First-principles data

A surface Hf atom (bonded to 3 O and 4 F, and to O of the adsorbate; 2.2 Å below the adsorbate-free surface's top heavy atom) beside intact adsorbed RuO4 on monoclinic HfO2 (-111) surface after fluorination (18.3 × 10¹⁴ F atoms/cm²) (areal coverage of 0.76 per square nanometer) was studied in r2SCAN ΔSCF on r2SCAN+rVV10 geometries (remark: its lab check passed, but had no case like this; the surface is metastable, as it has a lower form; its calibration, in a metal, may not carry over; a bond of the surface opens; less sure for a transition metal in a compound), where its hafnium 4f7/2 ionisation energy referred to the adsorbate-free surface's vacuum level after calibration against a single measured line equals 24.83 eV.